First-principles data

Crystal & Space group & Case & Method & Remark & Result & lab value \\
\hline
bare Ru(0001) & - & surface Ru atom (bonded to 9 Ru, and to S of the adsorbate; level with the adsorbate-free surface's top heavy atom; one of 2 alike) beside reacted MeSH (split into CH3S (on Ru) and H (on Ru)), coverage 0.99 per nm² & r²SCAN+rVV10 & other products may be lower & Ru-Ru bond length (min) 2.59 Å; max. Ru-Ru bond distance 2.81 Å; interatomic distance of the Ru-S bond (substrate to adsorbate) 2.28 Å & - \\
second intermediate in the aqueous cleavage of the Si-N bond of SiF3-NHSiH3 (a cluster model of silicon nitride) by water (helped by H2PO4⁻) & - & 3 further explicit waters, etchant at 1 mol/L, associative path; at this point: adduct & ωB97M-V/SMD//B3LYP-D4 & - & Si–N(leaving group) Wiberg bond index 0.46; IAO net charge q(Si) of the central atom 2.00 e; charge of the departing N atom in the intrinsic atomic orbital basis -0.95 e; Wiberg bond order (WBO) of the new silicon–oxygen bond 0.67 & - \\
amorphous InGaZnO4 of low density (5.53 g/cm³) & - & O atom (bonded to 2 In and 1 Ga; 2.56 Å from the defect) at interstitial H (charge +1; as a hydroxyl; nearest metals Zn at 2.3 Å, Zn at 2.4 Å, In at 2.5 Å, Ga at 2.7 Å and Ga at 3.4 Å) & r2SCAN meta-GGA & such values missed their lab check; a learned potential made the glass & ¹⁷O C_Q 4.39 MHz; quadrupolar asymmetry parameter ηQ 0.56 & - \\
gaseous GeCl2(thf) & - & name: dichloro(tetrahydrofuran)germanium & binary-encounter-Bethe (BEB) theory on Hartree-Fock orbitals with an ωB97M-V threshold & not checked against measurements & electron-impact TICS at 10 eV 0.175 Å²; electron-impact TICS at 12 eV 0.709 Å²; electron-impact TICS at 15 eV 2.85 Å²; electron-impact TICS at 20 eV 7.28 Å²; electron-impact TICS at 30 eV 13.8 Å²; electron-impact TICS at 50 eV 19.3 Å² & - \\
AsI⁻ formation by gas-phase elimination of atomic I from AsI2⁻ & - & - & ωB97M-V//ωB97X-D3(BJ) & not checked against measurements; a ground state's spin is unsure & energy of dissociation at 0 K 2.46 eV & - \\
one Na atom on an unsupported 1H-MoS2 monolayer in which a single Mo is replaced with Re & - & - & HSE06+rVV10 on r²SCAN+rVV10 geometries & not checked against measurements & through-plane migration barrier across the sheet from the landing site 7.06 eV & - \\
interstitial oxygen in amorphous indium gallium zinc oxide (In:Ga:Zn = 1:3:6) & - & at a site where it rests at charge 0 as a peroxide ion, with O bonded to Ga at 1.94 Å, Ga at 1.97 Å, Zn at 2.35 Å, and O bonded to Zn at 2.06 Å, Zn at 2.32 Å, Zn at 2.49 Å & r2SCAN meta-GGA & a learned potential made the glass; not checked against measurements, and a related check on crystals missed; a single hole may be bound too weakly; one site in one model; a lower form of another sort isn't counted & (0/−1) acceptor level below the conduction band 1.02 eV; (0/−1) acceptor level above the valence band 0.17 eV & - \\
sinoite (disilicon dinitride oxide) & - & pair made of an interstitial H atom and a missing N atom, charge -1, spin 1/2, about C1 symmetry, nucleus: Si with 1 O at 1.65 Å, 2 N at 1.75 to 1.77 Å and 1 Si at 2.52 Å, 3.11 Å from the atom with the most spin & r²SCAN on HSE06 geometries & this charge is never the stable one & atomic spin population (Voronoi partitioning) 0.147 electrons & - \\
nickel disilicide & Fm-3m & (221)-oriented surface, outer planes as cut: Ni/Si2/Ni/Si2 at depths of 0.0/0.5/0.9/1.4 Å & optB88-vdW//rev-vdW-DF2 & not checked against measurements & WF 4.88 eV & NiSi2 (Fm-3m): work function 5.03 eV \\
gaseous BMe(NEtMe) & - & name: (ethylmethylamido)(methyl)boron & ωB97X-D3(BJ) & - & net atomic charge of boron in the Hirshfeld scheme 0.06 e; net Hirshfeld charge on the Me ligand -0.07 e; net charge on the NEtMe moiety from Hirshfeld population analysis 0.01 e; spin population (Hirshfeld) of the boron atom 0.75; integrated Hirshfeld spin density on the methyl group 0.12; NEtMe spin population (Hirshfeld) 0.13 & - \\
gas-phase reaction RhH(PF3)4 → Rh(PF3)4 + H & - & - & RPBE//PBE0-D3(BJ) & not checked against measurements & ΔH_rxn at 298 K 279.7 kJ mol⁻¹ & - \\
the reaction Mo(CH2CHCHCH2)3(g) + 24 N2O(g) → Mo(s) + 12 CO2(g) + 9 H2(g) + 24 N2(g) & - & - & r²SCAN+rVV10//rev-vdW-DF2 & this method missed its lab check, putting depositions too far uphill & E_elec(products) − E_elec(reactants) -57.11 eV; thermodynamic driving force as ΔG of reaction at 200 °C, each gas at 1 bar -73.07 eV; thermodynamic driving force as ΔG of reaction at 300 °C, each gas at 1 bar -75.86 eV; thermodynamic driving force as ΔG of reaction at 400 °C, each gas at 1 bar -78.70 eV & - \\
bare m-ZrO2(-111) surface & - & surface Zr atom (bonded to 6 O, and to N of the adsorbate; 0.8 Å below the adsorbate-free surface's top heavy atom) beside intact adsorbed SiMe2(NMe2)2, coverage 0.75 per nm² & r²SCAN ΔSCF on r²SCAN+rVV10 geometries & its lab check passed, but had no case like this; its calibration, in a metal, may not carry over; less sure for a transition metal in a compound & Zr 3d5/2 XPS peak position on a binding-energy scale zeroed at the adsorbate-free surface's vacuum level and calibrated with one measured line 186.59 eV & - \\
[TiO(H3PO4)(H2O)4]2+ = [TiO(H2PO4)(H2O)4]+ + H+ (aqueous) & - & ligand, in any protonation state: phosphate & ωB97M-V/SMD//B3LYP-D4 with no outer waters and a literature proton hydration energy & this method missed its lab check; the method's mean absolute error on like measurements is 4.1 log units & acid dissociation exponent at 25 °C -7.9; standard Gibbs free energy of reaction at 25 °C -45.3 kJ mol⁻¹ & - \\
amorphous In-Ga-Zn oxide (In:Ga:Zn = 2:1:2) & - & O atom (of a hydroxyl; neighbours Ga at 1.93 Å (which has 5 O), Zn at 2.12 Å (5 O), In at 2.27 Å (5 O); H at 1.017 Å; 1.02 Å from the defect) at an O vacancy holding two H (charge +2; as one H on metal and a hydroxyl; the missing O was bonded to 2 In, 1 Ga and 1 Zn; nearest metals Zn at 1.9 Å, In at 2.2 Å, Ga at 2.4 Å, In at 2.6 Å and Zn at 3.2 Å) & r2SCAN meta-GGA & such values missed their lab check; a learned potential made the glass; the sign means little, as η is near 1 & ¹⁷O C_Q 3.42 MHz; quadrupolar asymmetry parameter ηQ 0.84 & - \\
amorphous HfO2 with 6.7 OH per nm² & - & reaction O-H* + Ru(EtCp)2 → O-Ru(EtCp)* + EtCpH (Ru(EtCp)2 = bis(ethylcyclopentadienyl)ruthenium) at a full inhibitor layer of butanethiol (bound by BuSH + OH* → C4H9S* + H2O; 3.3 per nm²), 1.19 nm² cell, gas at 10 Pa & transition-state theory on optB88-vdW//r²SCAN+rVV10 & not checked against measurements; one patch of a glass that a learned potential made; the separated products may be too high; with estimated vibrations & common logarithm of k_des in s⁻¹ for the volatile product at 250 °C 12.9 & - \\